Simulation summary

crystal, system, theory, remark, result
"thermal ALD of Rh on Rh(111) from Rh(C2H4)2(acac), then O2", "doses: 10 Pa for 2 s then 100 Pa for 10 s, with 5 s purges, acac: acetylacetonate", a mean-field microkinetic model on RPBE//rev-vdW-DF2 (worse than guessing on published processes), "this model missed its lab check; depends on steps whose barriers are unknown; the model has no sink for the precursor's carbon, so any that stays limits growth; no growth of Rh, with solid RhO2 favoured; that may be false, as this functional puts deposition too far uphill", net Rh growth per cycle (100 °C) 0.00 atoms/nm²; net Rh growth per cycle (200 °C) 0.00 atoms/nm²; net Rh growth per cycle (300 °C) 0.00 atoms/nm²
"plasma-free, thermal ALD of MnP-type RhSi on its own Si-terminated (011) face (indexed with b < a < c), dosing Rh(CH2CHCH2)(CO)2 before SiH3N(CH3)2", "doses: 10 Pa for 2 s then 100 Pa for 10 s, with 5 s purges", a mean-field microkinetic model on RPBE//rev-vdW-DF2 (worse than guessing on published processes), "this model missed its lab check; growth from the precursor alone may be false; the model has no sink for the precursor's carbon, so any that stays limits growth; unlimited, CVD-like growth from an endless supply of gas, with solid C favoured", net Rh growth per cycle (400 °C) 22 atoms/nm²; net Si growth per cycle (400 °C) 30 atoms/nm²